DFT results

rock-salt InN, (110)-plane biaxial strain: -2.4%, cell clamped out of plane by GFN1-xTB (tight binding) → strain energy E$_s$ 15.40 meV/atom, direction-averaged in-plane stress σ$_{ip}$ (positive for tension) -8.013 GPa
BeZnTe$_2$ (P3m1, no. 156), ε$_{biax}$ = -2.25% in the (0001) plane by GGA-PBEsol → strain energy E$_s$ 10.02 meV/atom, direction-averaged in-plane stress σ$_{ip}$ (positive for tension) -2.897 GPa
AgHg$_2$BSe$_4$ (I$\bar{4}$, no. 82), ε$_{biax}$ = +1.6% in the (001) plane by GGA-PBEsol → strain energy E$_s$ 2.038 meV/atom, direction-averaged in-plane stress σ$_{ip}$ (positive for tension) 0.852 GPa
wurtzite CdSe, ε$_{biax}$ = -2% in the (10$\bar{1}$0) plane by TPSS → strain energy E$_s$ 4.885 meV/atom, direction-averaged in-plane stress σ$_{ip}$ (positive for tension) -1.247 GPa
KNa$_2$LaI$_6$ (R3, no. 146), (0001)-plane biaxial strain: +1.5%, cell clamped out of plane by r²SCAN → strain energy E$_s$ 1.679 meV/atom, direction-averaged in-plane stress σ$_{ip}$ (positive for tension) 0.398 GPa
CsKZrF$_6$ (P312, no. 149), ε$_{biax}$ = -1.5% in the (10$\bar{1}$0) plane by r²SCAN → strain energy E$_s$ 0.603 meV/atom, direction-averaged in-plane stress σ$_{ip}$ (positive for tension) -0.280 GPa
3R-MoS$_2$ (R3m, no. 160), ε$_{biax}$ = -0.8% in the (0001) plane by CHGNet 0.3.0+D3(BJ) (machine-learned potential) → strain energy E$_s$ 1.911 meV/atom, direction-averaged in-plane stress σ$_{ip}$ (positive for tension) -1.995 GPa
Al$_2$O$_3$ (Cmc2$_1$, no. 36), ε$_{biax}$ = +3% in the (001) plane by PET-OMat-S (machine-learned potential) → strain energy E$_s$ 18.68 meV/atom, direction-averaged in-plane stress σ$_{ip}$ (positive for tension) 7.077 GPa
HgTl$_2$PbCl$_4$ (C2/m, no. 12), ε$_{biax}$ = -2% in the (100) plane by SevenNet-l3i5 (machine-learned potential) → strain energy E$_s$ 1.173 meV/atom, direction-averaged in-plane stress σ$_{ip}$ (positive for tension) -0.285 GPa
Hf4TaW3Si4 (I-42m), -2.25% biaxial strain in the (001) plane, other dimensions held by r²SCAN → strain energy E$_s$ 26.64 meV/atom, direction-averaged in-plane stress σ$_{ip}$ (positive for tension) -11.88 GPa
SnGeSi$_6$ (Pmm2, no. 25), shear strain of +3% between the [010] and [001] directions by SevenNet-0 (machine-learned potential) → strain energy E$_s$ 2.431 meV/atom, shear stress σ$_s$ 1.181 GPa
GeSi$_5$ (P3m1, no. 156), ε$_{biax}$ = -0.75% in the (0001) plane by Tersoff (force field) → strain energy E$_s$ 1.525 meV/atom, direction-averaged in-plane stress σ$_{ip}$ (positive for tension) -1.606 GPa
M'-LuTaO$_4$ (P2/c, no. 13), (100)-plane biaxial strain: +2.4%, cell clamped out of plane by r²SCAN → strain energy E$_s$ 11.32 meV/atom, direction-averaged in-plane stress σ$_{ip}$ (positive for tension) 5.557 GPa
TiGeO$_4$ (I$\bar{4}$m2, no. 119), ε$_{biax}$ = -2.4% in the (001) plane by PET-OMAD-S+D3(BJ) (machine-learned potential) → strain energy E$_s$ 12.26 meV/atom, direction-averaged in-plane stress σ$_{ip}$ (positive for tension) -7.608 GPa
Ge3Si7 (R3m), -0.75% biaxial strain in the (0001) plane by r²SCAN → strain energy E$_s$ 1.627 meV/atom, direction-averaged in-plane stress σ$_{ip}$ (positive for tension) -1.687 GPa
GaAl$_4$P$_2$As$_3$ (I$\bar{4}$m2, no. 119), uniaxially strained by -0.75% along [110] by PET-OMat-S (machine-learned potential) → strain energy E$_s$ 0.263 meV/atom, uniaxial tensile stress (negative in compression) -0.535 GPa
Fr2NbSeCl5 (I4mm), +3% uniaxial strain along [001], other dimensions held by r²SCAN → strain energy E$_s$ 1.243 meV/atom, uniaxial tensile stress (negative in compression) 0.399 GPa
zircon-type BiVO$_4$, uniaxially strained by +3% along [001] by PET-OMAD-S (machine-learned potential) → strain energy E$_s$ 7.584 meV/atom, uniaxial tensile stress (negative in compression) 5.510 GPa
K$_2$HfH$_6$ (P$\bar{6}$2m, no. 189), ε$_{biax}$ = +1.5% in the (0001) plane by r²SCAN → strain energy E$_s$ 1.606 meV/atom, direction-averaged in-plane stress σ$_{ip}$ (positive for tension) 1.330 GPa
B$_3$N$_2$P (Imm2, no. 44), ε$_{biax}$ = -1.5% in the (100) plane by SCAN+rVV10 → strain energy E$_s$ 8.781 meV/atom, direction-averaged in-plane stress σ$_{ip}$ (positive for tension) -12.15 GPa
BiGaO$_3$ (Cm, no. 8), (001)-plane biaxial strain: +2%, cell clamped out of plane by GGA-PBEsol → strain energy E$_s$ 8.366 meV/atom, direction-averaged in-plane stress σ$_{ip}$ (positive for tension) 5.156 GPa
NaBrF$_2$ (P6$_3$/mmc, no. 194), uniaxially strained by -0.5% along [0001] by GGA-PBEsol → strain energy E$_s$ 0.077 meV/atom, uniaxial tensile stress (negative in compression) -0.265 GPa
MgCd$_2$Zn$_2$S$_5$ (Imm2, no. 44), ε$_{biax}$ = +0.5% in the (001) plane by GGA-PBEsol → strain energy E$_s$ 0.215 meV/atom, direction-averaged in-plane stress σ$_{ip}$ (positive for tension) 0.313 GPa
Ba2InO3F (P4/nmm), +2% biaxial strain in the (001) plane by WC → strain energy E$_s$ 6.749 meV/atom, direction-averaged in-plane stress σ$_{ip}$ (positive for tension) 3.114 GPa
GaNbO4 (C2/m), +4.5% biaxial strain in the (010) plane, other dimensions held by GGA-PBEsol → strain energy E$_s$ 54.65 meV/atom, direction-averaged in-plane stress σ$_{ip}$ (positive for tension) 13.53 GPa
TiWPtAl$_3$ (Amm2, no. 38), uniaxially strained by -1% along [010] by PET-MAD-S 1.6 (machine-learned potential) → strain energy E$_s$ 0.503 meV/atom, uniaxial tensile stress (negative in compression) -1.069 GPa
Ti4GaSn (P-6m2), -4.5% biaxial strain in the (11-20) plane, other dimensions held by PET-OMAD-S (machine-learned potential) → strain energy E$_s$ 62.82 meV/atom, direction-averaged in-plane stress σ$_{ip}$ (positive for tension) -15.45 GPa
SrCa$_2$As$_2$ (P$\bar{3}$m1, no. 164), ε$_{biax}$ = +2.4% in the (0001) plane by r2SCAN+D3(BJ)-ATM → strain energy E$_s$ 7.650 meV/atom, direction-averaged in-plane stress σ$_{ip}$ (positive for tension) 1.621 GPa
cubic CsK$_2$Sb, ε$_{biax}$ = -1% in the (001) plane by PET-OMat-S+D3(BJ) (machine-learned potential) → strain energy E$_s$ 0.625 meV/atom, direction-averaged in-plane stress σ$_{ip}$ (positive for tension) -0.254 GPa
HgMg$_3$Te$_4$ (Amm2, no. 38), uniaxially strained by +1% along [001] by SevenNet-l3i5+D3(BJ) (machine-learned potential) → strain energy E$_s$ 0.179 meV/atom, uniaxial tensile stress (negative in compression) 0.173 GPa
C16 Zr$_2$Ni (I4/mcm, no. 140), uniaxially strained by +0.75% along [110] by EAM (force field) → strain energy E$_s$ 0.409 meV/atom, uniaxial tensile stress (negative in compression) 0.978 GPa
MgCN2 (R-3m), +1% biaxial strain in the (11-20) plane, other dimensions held by GGA-PBEsol → strain energy E$_s$ 1.898 meV/atom, direction-averaged in-plane stress σ$_{ip}$ (positive for tension) 3.092 GPa